Computed values

Crystal; Space group; Case; Method; Remark; net spin within the atom's Voronoi cell [electrons]
diamond cubic Si; Fd-3m, no. 227; carbon–platinum defect pair (Cᵢ–Pt(Si)), charge +1, spin 1/2, about Cs symmetry, nucleus: Si with 4 Si at 2.34 to 2.36 Å, 3.19 Å from the atom with the most spin, mean of 2 alike; PBEsol on HSE06 geometries; -; 0.036
4H-SiC; -; substitutional chlorine on the carbon site (Cl(C)), 4H polytype, charge 0, spin 1/2, on the hexagonal site of C, about Cs symmetry, nucleus: Si with 3 C at 1.83 Å, 1 Cl at 2.51 Å and 3 Si at 2.63 to 2.64 Å, with the most spin; r2SCAN on HSE06 geometries; -; 0.333
ferroelectric orthorhombic HfO₂; -; substitutional nitrogen on the oxygen site (N(O)), charge 0, spin 1/2, on the O site with 3 Hf at a mean 2.10 Å, about C1 symmetry, nucleus: Hf with 1 N at 2.10 Å and 6 O at 2.11 to 2.24 Å, 2.1 Å from the atom with the most spin; DD-PBE0 on HSE06 geometries; the electron may be partly the host's own; -0.002
α-quartz SiO2; P3221; F on O's site next to interstitial H, charge -1, spin 1/2, about C1 symmetry, nucleus: Si with 1 H at 1.63 Å, 3 O at 1.67 to 1.71 Å, 1 F at 1.68 Å and 1 Si at 2.58 Å, 2.58 Å from the atom with the most spin; DD-PBE0 on HSE06 geometries; this charge is never the stable one; 0.110
β-Si₃N₄; -; substitutional magnesium on the silicon site (Mg(Si)), charge -1, spin 1/2, about Cs symmetry, nucleus: Si with 4 N at 1.73 to 1.74 Å, 3.34 Å from the atom with the most spin, mean of 4 alike; r2SCAN on HSE06 geometries; -; 0.000